DFT results

* non-crystalline InGaZnO4 formed by cooling at 3 kelvin per picosecond, O atom (bonded to 2 In and 2 Ga; to 2 In and 1 Ga without the defect; 3.41 Å from the defect) at interstitial H (charge -1; as a hydroxyl; nearest metals Ga at 2.4 Å, In at 2.5 Å, Zn at 2.6 Å, In at 2.6 Å and Ga at 3.5 Å): DFT (r2SCAN) (remark: not checked against measurements; a learned potential made the glass; metals trap two of the electrons, and in HSE06 such forms are almost never as stable as charge +1; includes a lasting rearrangement of the glass; without the cell's charged background, about 0.2 eV higher per unit of positive charge; with the core hole its sign may differ) initial-state O 1s binding-energy shift (relative to its element's mean in the defect-free film) 1.07 eV, initial-state O 1s binding-energy shift (relative to the same atom without the defect) 1.21 eV